When the transition state of the gas-phase ligand exchange TiCpCl3 + Al(CH3)3 → Ti(CH3)CpCl2 + Al(CH3)2Cl (step 2 of the 2-step singlet mechanism) is calculated with ωB97X-D3(BJ), the Ti-Cl distance (bond that the reaction breaks) is 3.01 Å, the Ti-Cl Mayer bond order (bond that the reaction breaks) is 0.25, the Al-C distance (bond that the reaction breaks) is 2.42 Å, the Al-C Mayer bond order (bond that the reaction breaks) is 0.24, the Ti-C distance (bond that the reaction forms) is 2.15 Å and the Ti-C Mayer bond order (bond that the reaction forms) is 0.98.
When an intermediate in the gas-phase ligand-exchange reaction TiCl4 + AlH(CH3)2 → TiHCl3 + Al(CH3)2Cl (singlet, both breaking and forming bonds present) is calculated with ωB97X-D3(BJ), the Ti-Cl distance (bond that the reaction breaks) is 2.37 Å, the Ti-Cl Mayer bond order (bond that the reaction breaks) is 0.71, the Al-H distance (bond that the reaction breaks) is 1.69 Å, the Al-H Mayer bond order (bond that the reaction breaks) is 0.41, the Ti-H distance (bond that the reaction forms) is 1.83 Å and the Ti-H Mayer bond order (bond that the reaction forms) is 0.52.
When the gas-phase transition state leading from TiCl4 + C6H5OH to Ti(OC6H5)Cl3 + HCl (singlet path; second reactant: a molecular model of a phenolic hydroxyl; surface modeled: an oxidised carbon mask, or a resist) is calculated with ωB97X-D3(BJ), the Ti-Cl distance (breaking bond) is 2.63 Å, the Ti-Cl Mayer bond order (breaking bond) is 0.52, the H-O distance (breaking bond) is 1.27 Å, the H-O Mayer bond order (breaking bond) is 0.32, the Ti-O distance (forming bond) is 1.91 Å and the Ti-O Mayer bond order (forming bond) is 0.69.